r2SCAN+rVV10 predicts that F-43m GaAs(110) on Fd-3m Si(110), fit 3 (remark: this method missed its lab check) has a valence band offset Ev(film) − Ev(substrate) of -0.01 eV and a conduction band offset Ec(film) − Ec(substrate) of 0.16 eV. Measurements on the interface of Si with GaAs find a valence band offset of 0.05 eV (Si's edge is the higher, photoemission) and a conduction band offset of 0.19 eV (in size, (110) face, amorphous Si on GaAs(110), photoemission).